Calculated properties

- amorphous SiO₂ structure of typical density obtained via bond-switching moves, one triplet O2 molecule: transition-state theory on PBE0-D3(BJ) on r²SCAN+rVV10 geometries (remark: the same calculation in r2SCAN+rVV10 missed its lab check on average over such films; the glass is a bond-switching model; the search can miss sites where the gas takes an electron or reacts; uncertain by an order of magnitude or more; this model of silica is too open, and so too permeable) 5-cell median of log₁₀ permeability at 25 °C in the dilute limit, with permeability in mol·m/(m²·s·Pa) -27.0, 5-cell median of log₁₀ permeability at 200 °C in the dilute limit, with permeability in mol·m/(m²·s·Pa) -22.7, 5-cell median of log₁₀ permeability at 400 °C in the dilute limit, with permeability in mol·m/(m²·s·Pa) -20.5, 5-cell median of log₁₀ permeability at 900 °C in the dilute limit, with permeability in mol·m/(m²·s·Pa) -18.1